DFT results

When 3R-MoSSe (R3m) is calculated with GW (G0W0 from PBE), the calculated min. direct gap is 2.064 eV.